Calculated properties

compound & case & functional & mean length of the stretching bonds [Å] \\
\hline
AlN(10-10), with one F on each top Al and one H on each top N & band of the Al-F stretch of F bonded to Al (one mode per cell), 0.9 nm² cell & rev-vdW-DF2 & 1.681 \\
otherwise hydrogen-terminated Ge(110) surface & band of the antisymmetric Si-H stretch of SiH3 bonded to Ge (one mode per cell) at the reacting site before the step SiH3* → SiH* + H2(g) (at two bonded surface atoms (Ge-SiH3 and Ge-H)), 1.4 nm² cell & DFT-PBEsol & 1.501 \\